Computed values

monoclinic Pd<sub>8</sub>CuBi<sub>2</sub> in C2/m by DFT-r2SCAN -> interband imaginary permittivity ε″ at 0.5 eV 95, interband imaginary permittivity ε″ at 0.75 eV 57, interband imaginary permittivity ε″ at 1 eV 39, interband imaginary permittivity ε″ at 1.25 eV 29, interband imaginary permittivity ε″ at 1.5 eV 22, interband imaginary permittivity ε″ at 2 eV 17